Computed values

Formula & Symmetry & System & Theory & Remark & Enthalpy of formation [eV/atom] \\
\hline
Ga2TeSe & P3m1, no. 156 & - & DFT (LDA) & - & -0.39 \\
Hf4S4Te3Se & - & 2D form & SevenNet-l3i5 (machine-learned potential) & - & -1.28 \\
LaIrP & I41md, no. 109 & - & DFT-PBE & doubtful: it includes the strain energy of another functional's geometry & -1.14 \\
Li8Ag4Bi3Sb & P-43m, no. 215 & - & MACE-MPA-0 (machine-learned potential) & - & -0.39 \\
SrAgNiAs2 & I-4m2 & - & DFT-PBEsol & - & -0.49 \\
W4Se7Te & Pm, no. 6 & - & revPBE & doubtful: it includes the strain energy of another functional's geometry & -0.40 \\
tellurite (TeO2) & - & 2D form, 1L & PBE+D3(BJ) & - & -1.02 \\
Pt3ZnNi2 & C2/m, no. 12 & - & MACE-MPA-0 (machine-learned potential) & - & -0.24 \\